Computed values

DFT-PBE predicts that a freestanding sheet of GaGe₂S₅Sb (remark: doubtful) has an electron affinity (EA) of 4.48 eV.

HSE06@PBE predicts that a freestanding sheet of MoSe₂ (uniaxially strained in-plane by +2.4%, normal to a shortest lattice vector, remaining dimensions unchanged) has an electron affinity (EA) of 3.69 eV.

HSE06@PBE predicts that a sheet of Bi2Sb2Te3Se3 (-0.8% biaxial strain in its plane) has an electron affinity (EA) of 4.61 eV.

HSE06@PBE gives a freestanding sheet of ClITl₂ (ε_biax = +1.5% in plane) (remark: doubtful) an electron affinity (EA) of 2.70 eV.

DFT-PBE predicts that a freestanding sheet of Bi₂CdS₆Sn (remark: doubtful) has an electron affinity (EA) of 5.34 eV.

DFT (LDA) predicts that a freestanding sheet of OTl₂ has an electron affinity (EA) of 4.28 eV.

DFT-r2SCAN predicts that a freestanding sheet of In₂Sb₄Te₉ has an electron affinity (EA) of 4.79 eV.

DFT (LDA) gives a freestanding sheet of In₄SSe₃ (remark: doubtful) an electron affinity (EA) of 4.91 eV.

DFT-PBEsol predicts that a freestanding sheet of Ge₂SSe (ε_biax = -1% in plane) has an electron affinity (EA) of 3.36 eV.

DFT (LDA) gives a sheet of InScS3 (remark: doubtful) an electron affinity (EA) of 4.88 eV.

rev-vdW-DF2 predicts that a freestanding sheet of MoS₂Se₂W (uniaxially strained by +3.2% along a shortest lattice vector) has an electron affinity (EA) of 4.24 eV.

DFT-HSE06 predicts that a sheet of GaTe has an electron affinity (EA) of 3.47 eV.

DFT-r2SCAN predicts that a freestanding sheet of Se₂Ti (keeping the HfSe₂ lattice) has an electron affinity (EA) of 5.45 eV.

HSE06@PBE predicts that a freestanding sheet of F₆SnZr (ε_biax = -1% in plane) has an electron affinity (EA) of 1.33 eV.

WC gives a freestanding sheet of GaSSeTl (remark: doubtful) an electron affinity (EA) of 5.32 eV.

DFT-PBE predicts that a freestanding sheet of Br₄HgZn (keeping the CdZnBr₄ lattice) has an electron affinity (EA) of 4.65 eV.

DFT-PBEsol gives a freestanding sheet of Pb₂SSe (ε_biax = +2% in plane) an electron affinity (EA) of 3.16 eV.

DFT-PBE predicts that a freestanding sheet of GaIn₃SSe₃ has an electron affinity (EA) of 4.12 eV.

PW91 gives a freestanding sheet of ClNZr an electron affinity (EA) of 4.74 eV.

DFT-PBE predicts that a freestanding sheet of Ge₅P₆Si (ε_biax = +4.8% in plane) has an electron affinity (EA) of 4.38 eV.

DFT-r2SCAN predicts that a sheet of In5GaS6 (on the lattice of In5GaSe6) (remark: doubtful) has an electron affinity (EA) of 4.82 eV.

DFT-PBE gives a sheet of GeSe (+0.75% biaxial strain in its plane) an electron affinity (EA) of 4.68 eV.

DFT-PBEsol gives a freestanding sheet of HfSTe (ε_biax = +3.6% in plane) (remark: doubtful) an electron affinity (EA) of 4.55 eV.

DFT-HSE06 predicts that a sheet of Sn3GeSSe2Te (remark: doubtful) has an electron affinity (EA) of 3.32 eV.

DFT-PBEsol predicts that a sheet of CdBi2S4 has an electron affinity (EA) of 5.13 eV.

DFT-PBEsol gives a freestanding sheet of HfSSe₅Sn₂ (ε_biax = +0.75% in plane) an electron affinity (EA) of 5.61 eV.

DFT-r2SCAN predicts that a freestanding sheet of BrClCo (remark: doubtful) has an electron affinity (EA) of 5.09 eV.

DFT-PBEsol gives a sheet of SbAsSe2Te (remark: doubtful) an electron affinity (EA) of 4.10 eV.

HSE06@PBE gives a freestanding sheet of Ga₄In₂S₃Se₃ (+6% uniaxial strain along the shortest lattice vector, other dimensions fixed) (remark: doubtful) an electron affinity (EA) of 4.19 eV.

revPBE predicts that a freestanding sheet of SeSn (ε_biax = +1% in plane) has an electron affinity (EA) of 3.31 eV.

DFT-PBEsol gives a freestanding sheet of Mo₃S₈W (uniaxially strained by +1.5% along a shortest lattice vector) an electron affinity (EA) of 4.21 eV.

HSEsol predicts that a freestanding sheet of S₈SnZr₃ has an electron affinity (EA) of 6.34 eV.